First-principles data

- half-Heusler RhSbZr: DFT-r2SCAN D$_{calc}$ 8.41 g/cc, cohesive energy 5.70 eV atom⁻¹
- LaBe2Ga2 [I4/mmm]: phonons alone in r2SCAN, at 300 K mean free path of conduction electrons at 300 K with the r2SCAN meta-GGA 9.2 nm
- HfN$_2$Sn [No. 160]: optB86b-vdW D$_{calc}$ 9.06 g/cc
- CILu [No. 14]: r2SCAN+rVV10 magnetic moment 0.00 Bohr magnetons per atom